PBEsol on HSE06 geometries predicts that H in an interstitial position in sapphire (alumina) (charge 0, spin 1/2, about S6 symmetry, nucleus: Al with 6 O at 1.85 to 1.98 Å, 2.77 Å from the atom with the most spin, mean of 6 alike) (remark: this charge is never the stable one; the isotropic part lacks core polarization) has a ²⁷Al isotropic hyperfine coupling constant of -2.59 MHz and a ²⁷Al anisotropic hyperfine constant b (A∥ = a + 2b) of 0.66 MHz.